Computed values

Within r²SCAN, hexagonal YBaGe4N7 (P63mc, #186) (at 300 K) is found to have a lattice thermal conductivity of 7.1 W/(m K), an isotopically pure lattice thermal conductivity of 7.2 W/(m K), a lattice thermal conductivity in 100 nm grains of 4.1 W/(m K), a lattice thermal diffusivity of 3.2 mm²/s, an isochoric heat capacity of 2.22 MJ/(m³ K) and a heat capacity weighted anharmonic linewidth percent of frequency of 1.1. hexagonal GaBaAsO (P63mc, #186) was studied in r²SCAN + SOC, where its undoped Seebeck coefficient with scattering by density of states (600 K) equals -922 μV/K and its undoped Seebeck coefficient with scattering by density of states (900 K) equals -705 μV/K. Within r²SCAN and HSE06, CuInO(PO4) (Pnma) is found to have a static dielectric constant of 8.4. Within r²SCAN, tetragonal NaI3O8 (P-4, #81) (remark: signs depend on the cell's orientation) is found to have a piezoelectric stress coefficient (e14) of -0.57 C/m², a piezoelectric stress coefficient (e15) of -0.22 C/m², a piezoelectric stress coefficient (e31) of -0.50 C/m² and a piezoelectric stress coefficient (e36) of -0.36 C/m².